Simulation summary

Compound & Space group & Case & Functional & Remark & Electron-phonon coupling constant λ & Electronic mean free path at T = 300 K [nm] \\
\hline
Co1 Mo6 Ru1 & Pm-3 & on the lattice of V6RuCo & PBEsol & doubtful & 1.505 & 1.362 \\
B2 Nb1 W1 & Pmc21 & - & r2SCAN & - & 0.696 & 5.509 \\
C3 N1 Ti4 & Cmmm & - & r2SCAN & - & 0.352 & 10.48 \\
Si8 Ti1 W3 & Pmmm & - & r2SCAN & - & 0.218 & 12.69 \\